Ru$_{2}$O$_{3}$(SO$_{4}$) (P-1); r2SCAN+rVV10; cell volume per atom 11.4 Å³/atom
CsRbKAuPb3Sn (Pc); r2SCAN+rVV10; calculated density 6.35 g/cc; E$_{compound}$ − E$_{competing}$ phases -2 meV atom⁻¹; cohesive energy of the solid 2.75 eV atom⁻¹
BeSc2SiN4 (P21), (001) surface; r2SCAN (remark: may be polar); γ$_{surf}$ 2.01 J/m2
Ba(BF$_{4}$)F (P2$_{1}$); G0W0 with the Bethe-Salpeter equation (from r2SCAN); calculated optical band gap (G0W0-BSE) 10.38 eV; lowest direct excitonic transition energy from G₀W₀ and the Bethe–Salpeter equation 10.38 eV; calculated exciton binding energy included in the optical gap 1.84 eV
InTi$_{3}$N$_{3}$ (P6$_{3}$/mmc); r2SCAN (remark: the magnetic order is undecided); magnetization M 0.00 Bohr magnetons per atom
Cu4In2GaAlS8 (P-4); HSE06; calculated E$_{gap}$ 1.87 eV
SrGeIrO$_{6}$ (P312); r2SCAN; energy gain of the lowest magnetic state found (collinear or noncollinear) over the trial's own order 6.5 meV per magnetic atom; energy gain of noncollinear order at fixed geometry 5.8 meV per magnetic atom; spin-spin angle θ$_{ij}$ of the nearest noncollinear pair 120 °; noncollinear stabilization energy relative to the most stable collinear configuration 5.5 meV per magnetic atom; energy gain of noncoplanar order over the lowest coplanar or collinear state 0.0 meV per magnetic atom; magnetization allowing for noncollinear spins 0.00 T
CrS$_{2}$ (P-3m1); r2SCAN+rVV10; largest atomic magnetic moment 2.43 μ_B; μ$_{0M}$ 0.48 T; abs(P(E$_{F}$)) 70 %; energy of the lowest non-ferromagnetic order relative to the ferromagnetic state 45 meV per magnetic atom
MnTh$_{2}$CN$_{2}$ (Immm); r2SCAN; formation energy from the elements -1.19 eV atom⁻¹
TmB18C3 (Imm2, orthorhombic); r2SCAN; formation energy from the elements -0.21 eV atom⁻¹
GaSi$_{5}$ (Pmma); r2SCAN; calculated density 2.93 g/cc; E$_{compound}$ − E$_{competing}$ phases 41 meV atom⁻¹; cohesive energy of the solid 4.32 eV atom⁻¹; electronic DOS g(E$_{F}$) 0.08 per eV per atom
NiPd$_{2}$ (Immm), j: 0.1, double counting: fixed, bands: pbesol, kelvin: 600; PBEsol+DMFT at 600 K with J = 0.1 eV and a fixed double counting, paramagnetic; paramagnetic DMFT band gap 0.0 eV; mass enhancement m*/m from DFT+DMFT 2.00; Sommerfeld parameter γ per f.u. in dynamical mean-field theory (DMFT) 32.1 mJ/(mol K²); DMFT long-time local moment along one axis in the paramagnetic state, maximum over sites 0.70 μ_B; largest instantaneous local magnetic moment along one axis from DMFT 1.03 μ_B
Ti$_{2}$SeS$_{2}$ (I4/mmm); r2SCAN+rVV10; formation energy from the elements -1.37 eV atom⁻¹
MgCuZn$_{3}$ (P3); r2SCAN; cell volume per atom 14.7 Å³/atom
Rb2PtHg (Fm-3m); r2SCAN; magnetization M 0.00 Bohr magnetons per atom
Pt2GaB2 (P21); r2SCAN; calculated E$_{gap}$ 0.00 eV